{"compound": "amorphous InGaZnO4 cooled from the melt at 270 K/ps", "system": "In atom (bonded to 5 O; 2.77 Å from the defect) at an O vacancy holding one H (charge +1; as H on metal; the missing O was bonded to 1 In and 2 Zn; nearest metals Zn at 1.8 Å, In at 2.2 Å, Zn at 2.3 Å, In at 2.8 Å and Ga at 3.1 Å)", "method": "LAK on r2SCAN geometries", "remark": "such values missed their lab check, which had only other elements; a learned potential made the glass; includes a lasting rearrangement of the glass", "¹¹⁵In quadrupolar coupling constant C_Q [MHz]": 242}